Simulation summary

Task: estimate the r²SCAN with semicore states result for an O atom (bonded to 2 In and 1 Ga at 1.92 to 2.19 Å) in melt-quenched amorphous InGaZnO₄ (quench rate 270 K/ps) (quenched structure 1, no defects) (remark: such values missed their lab check; a learned potential made the glass).
Answer: ¹⁷O quadrupolar coupling constant C_Q 2.71 MHz

Q: What does DFT-r2SCAN give for an O atom (neighbours Ga at 1.88 Å (which has 5 O), In at 2.15 Å (6 O), In at 2.18 Å (5 O); 3.52 Å from the defect) at interstitial H (charge -1; as H on metal; nearest metals Zn at 1.8 Å, In at 1.9 Å, Zn at 2.5 Å, In at 2.7 Å and Ga at 3.3 Å) in amorphous In-Ga-Zn-O (In:Ga:Zn = 3:1:2) (remark: such values missed their lab check; a learned potential made the glass; usually not the lowest form at this charge; includes a lasting rearrangement of the glass)?
A: The ¹⁷O quadrupolar coupling constant C_Q is 4.40 MHz and the electric field gradient asymmetry parameter is 0.77.

Q: What does DFT-r2SCAN give for an O atom (bonded to 3 In at 2.05 to 2.14 Å) in amorphous ternary oxide containing indium and zinc in a mole ratio of 5 to 1 (quenched structure 2, no defects) (remark: such values missed their lab check; a learned potential made the glass)?
A: The ¹⁷O quadrupolar coupling constant C_Q is 5.13 MHz and the electric field gradient asymmetry parameter is 0.26.

Task: estimate the HSE06 on r²SCAN geometries result for an O atom (bonded to 1 In, 1 Ga and 2 Zn; 3.20 Å from the defect) at interstitial H (charge -1; as H on metal; nearest metals Zn at 1.6 Å, Zn at 1.7 Å, Zn at 2.9 Å, Ga at 3.2 Å and In at 3.5 Å) in amorphous In-Ga-Zn-O (In:Ga:Zn = 1:1:4) (remark: such values missed their lab check; a learned potential made the glass; usually not the lowest form at this charge; includes a lasting rearrangement of the glass).
Answer: ¹⁷O quadrupolar coupling constant C_Q -2.21 MHz